Calculated properties

r²SCAN + SOC gives the scandium manganese boride ScMnB4 (space group Pbam) a magnetocrystalline anisotropy constant of 0.14 MJ/m³ and a MCA energy of 0.045 meV per magnetic atom.
r²SCAN + SOC predicts that the Fe-Ni-Al compound FeNi3Al (space group C2/m) has a magnetocrystalline anisotropy constant of 0.26 MJ/m³, a MCA energy of 0.030 meV per magnetic atom, a magnetocrystalline anisotropy field μ₀H_A of 0.82 T, a hardness parameter κ of 0.72 and an upper limit of the energy product of 126 kJ/m³.
r²SCAN + SOC gives C30H24MnN4O8 (space group P-1) a magnetocrystalline anisotropy constant of 0.0016 MJ/m³ and a MCA energy of 0.0065 meV per magnetic atom.
r²SCAN + SOC gives the iron rhodium selenide FeRhSe4 (space group P21/c) a magnetocrystalline anisotropy constant of 0.55 MJ/m³ and a MCA energy of 0.38 meV per magnetic atom.
r²SCAN + SOC gives NiMnTeS (space group R3m) a magnetocrystalline anisotropy constant of -0.11 MJ/m³ and a MCA energy of -0.057 meV per magnetic atom.
r²SCAN + SOC gives Ti2Fe2Ni2GaAl (space group P-4m2) a magnetocrystalline anisotropy constant of -0.22 MJ/m³ and a MCA energy of -0.069 meV per magnetic atom.
r²SCAN + SOC gives CrCo3 (space group I4/mmm) a magnetocrystalline anisotropy constant of -0.16 MJ/m³ and a MCA energy of -0.011 meV per magnetic atom.
r²SCAN + SOC predicts that β-TiFeH (space group Pmma) has a magnetocrystalline anisotropy constant of 0.042 MJ/m³, a MCA energy of 0.0077 meV per magnetic atom, a magnetocrystalline anisotropy field μ₀H_A of 0.27 T, a hardness parameter κ of 0.59 and an upper limit of the energy product of 30 kJ/m³.
r²SCAN + SOC predicts that Co2FeAl (space group P4/mmm) has a magnetocrystalline anisotropy constant of -0.19 MJ/m³ and a MCA energy of -0.018 meV per magnetic atom.
r²SCAN + SOC predicts that the lithium thallium technetium fluoride LiTlTcF6 (space group P-31c) has a magnetocrystalline anisotropy constant of 0.35 MJ/m³ and a MCA energy of 0.32 meV per magnetic atom.
r²SCAN + SOC predicts that the Y-Fe compound Y3Fe (space group Cmcm) has a magnetocrystalline anisotropy constant of 0.18 MJ/m³ and a MCA energy of 0.12 meV per magnetic atom.
r²SCAN + SOC predicts that the Mn-Co-Ga compound MnCo5Ga2 (space group I4/mmm) has a magnetocrystalline anisotropy constant of 0.11 MJ/m³, a MCA energy of 0.010 meV per magnetic atom, a magnetocrystalline anisotropy field μ₀H_A of 0.21 T, a hardness parameter κ of 0.28 and an upper limit of the energy product of 181 kJ/m³.
r²SCAN + SOC predicts that the scandium titanium arsenide ScTiAs2 (space group R-3m) has a magnetocrystalline anisotropy constant of -0.048 MJ/m³ and a MCA energy of -0.023 meV per magnetic atom.
r²SCAN + SOC predicts that the V-Zn compound VZn3 (space group R-3m) has a magnetocrystalline anisotropy constant of 0.0017 MJ/m³ and a MCA energy of 0.0006 meV per magnetic atom.
r²SCAN + SOC predicts that the chromium iron boride CrFeB (space group P-62m) has a magnetocrystalline anisotropy constant of 0.18 MJ/m³ and a MCA energy of 0.016 meV per magnetic atom.
r²SCAN + SOC gives the V-Ni-Pd compound V2NiPd (space group P4/mmm) a magnetocrystalline anisotropy constant of 0.034 MJ/m³ and a MCA energy of 0.0055 meV per magnetic atom.
r²SCAN + SOC gives CaCoCuGe2 (space group I-4m2) a magnetocrystalline anisotropy constant of 0.090 MJ/m³ and a MCA energy of 0.047 meV per magnetic atom.
r²SCAN + SOC gives SrCoNi2 (space group R-3m) a magnetocrystalline anisotropy constant of -0.80 MJ/m³ and a MCA energy of -0.12 meV per magnetic atom.
r²SCAN + SOC gives Fe5CoGa2 (space group Pbam) a magnetocrystalline anisotropy constant of 0.089 MJ/m³, a MCA energy of 0.0089 meV per magnetic atom, a magnetocrystalline anisotropy field μ₀H_A of 0.13 T, a hardness parameter κ of 0.19 and an upper limit of the energy product of 165 kJ/m³.
r²SCAN + SOC gives the manganese nickel germanide MnNi6Ge (space group P4/mmm) a magnetocrystalline anisotropy constant of -0.41 MJ/m³ and a MCA energy of -0.033 meV per magnetic atom.
r²SCAN + SOC gives the V-Co compound V5Co8 (space group R-3m) a magnetocrystalline anisotropy constant of -0.46 MJ/m³ and a MCA energy of -0.034 meV per magnetic atom.
r²SCAN + SOC gives the Cr-Ni-Cu compound CrNi9Cu2 (space group P4/mmm) a magnetocrystalline anisotropy constant of 0.18 MJ/m³, a MCA energy of 0.030 meV per magnetic atom, a magnetocrystalline anisotropy field μ₀H_A of 0.76 T, a hardness parameter κ of 0.79 and an upper limit of the energy product of 74 kJ/m³.
r²SCAN + SOC predicts that the La-Mn-Ni compound LaMnNi4 (space group P-6m2) has a magnetocrystalline anisotropy constant of -0.031 MJ/m³ and a MCA energy of -0.017 meV per magnetic atom.
r²SCAN + SOC predicts that the Cr-Co-Pt compound CrCoPt2 (space group P4/mmm) has a magnetocrystalline anisotropy constant of 0.27 MJ/m³ and a MCA energy of 0.047 meV per magnetic atom.